DFT-r2SCAN run on Sc4C2SbTe (#187) finished: average Bader volume of Sc = 10.6 Å³, average Bader volume of C = 19.1 Å³, average Bader volume of Sb = 33.0 Å³, average Bader volume of Te = 31.1 Å³